Simulation summary

Substitutional Hg solute on the Zn site at the (0001) deformation fault (I2) in hexagonal ZnO (P63mc, no. 186) (charge state 0) was studied in DFT-r2SCAN, where its Bader charge of Hg at the site nearest the fault plane equals 0.91 e, its nearest-neighbour distance of Hg at the site closest to the fault plane equals 2.22 angstrom, its Bader charge on Hg in the bulk-like region far from the fault equals 0.92 e, its Hg nearest-neighbour distance far from the fault plane equals 2.227 angstrom and its ΔV_rel at a site remote from the fault plane equals 9.4 Å3.